We ran the RPA on formation and cohesion (on r2SCAN's orbitals) on Os2TaAl (Fm-3m) and found that its energy of formation from the elements within the RPA is -0.58 eV/atom and its E_coh (RPA) is 7.75 eV/atom. We ran the RPA on formation and cohesion (on r2SCAN's orbitals) on pyrochlore yttrium dititanate (Fd-3m) (remark: from hcp Ti) and found that its energy of formation from the elements within the RPA is -3.60 eV/atom. Measurements on it find a formation enthalpy of -3874 kJ/mol (298 K).